We ran PET-OMAD-S (machine-learned potential) on Pt6TiSi2 [P-62m, #189] and found that its formation enthalpy is -0.6 eV per atom.
When Pt3S2Se4 [P3m1, #156] is calculated with GGA-PBEsol (remark: doubtful: it includes the strain energy of another functional's geometry), the formation enthalpy is -0.4 eV per atom.
We ran GGA-PBE on HfSnGe2O8 [Cmmm, #65] (remark: doubtful: it includes the strain energy of another functional's geometry) and found that its formation enthalpy is -2.0 eV per atom.
When LaYTa2O8 [C2, #5] is calculated with GGA-PBEsol, the formation enthalpy is -3.3 eV per atom.
When VW3Si4 [Pmm2, #25] is calculated with GGA-PBEsol, the formation enthalpy is -0.2 eV per atom.
When an ultrathin sheet of InTe is calculated with GGA-PBEsol, the formation enthalpy is -0.3 eV per atom.
When Er2Fe5Pb [Cmcm, #63] is calculated with GGA-PBE, the formation enthalpy is 0.0 eV per atom.
We ran GGA-PBE on Mg4PTe2Br [Pmm2] and found that its formation enthalpy is -0.8 eV per atom.
When ordered Hf0.5Zr0.5O2 [Pc, #7] is calculated with GGA-PBE (remark: doubtful: it includes the strain energy of another functional's geometry), the formation enthalpy is -3.4 eV per atom.
When ZrTa3Si4 [Pmm2] is calculated with MACE-MPA-0 (machine-learned potential), the formation enthalpy is -0.3 eV per atom.
We ran r²SCAN on CsNaI2 [P-3m1] and found that its formation enthalpy is -1.7 eV per atom.
When BiSb3Se2Te4 [Pm] is calculated with PBEsol+D3(BJ) (remark: doubtful: it includes the strain energy of another functional's geometry), the formation enthalpy is -0.2 eV per atom.
We ran r²SCAN on YAlO3 [I4/mcm, #140] and found that its formation enthalpy is -3.6 eV per atom. Measurements on YAlO3 (perovskite, Pnma) find a formation enthalpy of -1813.4 kJ/mol, or -3.7589 eV/atom (298 K).
When ZrNb4N5 [I4/mmm] is calculated with PET-OMat-S (machine-learned potential), the formation enthalpy is -1.1 eV per atom.
We ran GGA-PBEsol on Na3TaNb2O9 [Amm2, #38] and found that its formation enthalpy is -2.6 eV per atom.
We ran LDA on PbCd4Te5 [C2/m] and found that its formation enthalpy is -0.2 eV per atom.
We ran GGA-PBE on Sn5C3 [P-43m] (remark: doubtful: it includes the strain energy of another functional's geometry) and found that its formation enthalpy is 1.0 eV per atom.
We ran GGA-PBE on ordered Hf0.25Zr0.75O2 [C222, #21] and found that its formation enthalpy is -3.5 eV per atom.
When Ga2SbBN4 [P-6m2, #187] is calculated with MACE-MPA-0 (machine-learned potential) (remark: doubtful: it includes the strain energy of another functional's geometry), the formation enthalpy is 0.8 eV per atom.
When ordered Li0.5Na0.5Br [P4/mmm, #123] is calculated with PET-OMAD-S (machine-learned potential), the formation enthalpy is -1.5 eV per atom.
We ran GGA-PBE on Fe5NiSnGe [Amm2, #38] and found that its formation enthalpy is 0.0 eV per atom.
When Cd2AsCl [P3m1] is calculated with GGA-PBE, the formation enthalpy is -0.4 eV per atom.
When Y3Sc2BN6 [P2/m, #10] is calculated with LDA (remark: doubtful: it includes the strain energy of another functional's geometry), the formation enthalpy is -1.4 eV per atom.
When Pb3HfTiO7 [I4mm] is calculated with MACE-MPA-0 (machine-learned potential), the formation enthalpy is -2.3 eV per atom.
When ordered CsInBr1.5Cl1.5 [Fmm2, #42] is calculated with GGA-PBEsol, the formation enthalpy is -1.4 eV per atom.
We ran MACE-MPA-0 (machine-learned potential) on ordered In0.25Ga0.25Al0.5P [P3m1, #156] (P3m1 order with 30% unlike pairs) and found that its formation enthalpy is -0.5 eV per atom.
When MgZnAsF [P3m1, #156] is calculated with SevenNet-0 (machine-learned potential), the formation enthalpy is -1.1 eV per atom.
When TiSiC2 [R3m, #160] is calculated with TPSS (remark: doubtful: it includes the strain energy of another functional's geometry), the formation enthalpy is -0.2 eV per atom.
We ran PET-OMat-S (machine-learned potential) on ordered In0.5Al0.5P0.25As0.75 [Pm, #6] and found that its formation enthalpy is -0.4 eV per atom.
We ran GGA-PBEsol on ZrMoN2 [R-3m, #166] and found that its formation enthalpy is -1.1 eV per atom.
When Pb2HfTiO6 [Amm2] is calculated with GGA-PBEsol, the formation enthalpy is -2.5 eV per atom.
We ran GGA-PBE on MnNiSb6 [C2/m, #12] and found that its formation enthalpy is -0.1 eV per atom.